Calculated properties

We ran scalar-relativistic r2SCAN on an isolated system of one neutral silver atom and one neutral cesium atom (positive sign corresponds to δ+ on Cs, lowest electronic state obtained) and found that its net electric dipole at a pair distance of 1.4 Å is 5.82 D, its net electric dipole at a pair distance of 1.5 Å is 6.12 D, its net electric dipole at a pair distance of 1.6 Å is 6.34 D, its net electric dipole at a pair distance of 1.8 Å is 6.61 D, its net electric dipole at a pair distance of 2 Å is 6.79 D and its net electric dipole at a pair distance of 2.2 Å is 7.01 D. When an isolated pair of neutral Ge and Ru atoms (lowest electronic state found, positive if the Ru end is positive) is calculated with scalar-relativistic r2SCAN, the net electric dipole at a pair distance of 0.7 Å is -1.90 D, the net electric dipole at a pair distance of 0.8 Å is -2.12 D, the net electric dipole at a pair distance of 0.9 Å is -2.31 D, the net electric dipole at a pair distance of 1 Å is -2.06 D, the net electric dipole at a pair distance of 1.1 Å is -0.87 D and the net electric dipole at a pair distance of 1.2 Å is 0.43 D. When gaseous ZrF4(thf) (name: tetrafluoro(tetrahydrofuran)zirconium) is calculated with ωB97M-V without VV10//ωB97X-D3(BJ), the magnitude of the dipole moment is 6.60 D. We ran ωB97M-V without VV10//ωB97X-D3(BJ) on gaseous MoCl(CO)2 (name: dicarbonylchloromolybdenum) (remark: a ground state's spin is unsure) and found that its magnitude of the dipole moment is 1.80 D. We ran ωB97M-V without VV10//ωB97X-D3(BJ) on gaseous HfCl4 (name: hafnium tetrachloride) and found that its magnitude of the dipole moment is 0.00 D. When gaseous MoO2(SiF2I)I is calculated with ωB97X-D3(BJ) (remark: a species has a lower, rearranged form), the permanent electric dipole moment (μ) is 2.49 D. When gaseous GaMe2(NEt2) is calculated with PBE0-D3(BJ), the magnitude of the dipole moment is 0.01 D, the E$_{HOMO}$ is -5.97 eV, the calculated HOMO-LUMO separation is 5.64 eV, the E$_{ZPE}$ is 552.2 kJ mol⁻¹, the standard-state entropy at 298 K is 470 J/(mol K) and the harmonic vibrational frequency of the most intense IR band is 3120 cm^-1. We ran PBE0-D3(BJ) on gaseous NbCl5(NH3) and found that its magnitude of the dipole moment is 4.00 D, its E$_{HOMO}$ is -8.49 eV, its calculated HOMO-LUMO separation is 4.61 eV, its E$_{ZPE}$ is 120.3 kJ mol⁻¹, its standard-state entropy at 298 K is 471 J/(mol K) and its harmonic vibrational frequency of the most intense IR band is 379 cm^-1.